Calculated properties

[PBEsol+DMFT] Co₂NiIr₂Al₅ [P1̄], C2/m order: maximum PM-phase persistent d-shell moment = 0.353 Bohr magnetons, largest instantaneous d-electron local moment = 1.362 Bohr magnetons, quasiparticle mass enhancement = 1.468
[PBEsol+DMFT] CrMnPt₆ [P4/mmm], -2% biaxial strain in the (110) plane: maximum PM-phase persistent d-shell moment = 3.930 Bohr magnetons, largest instantaneous d-electron local moment = 4.039 Bohr magnetons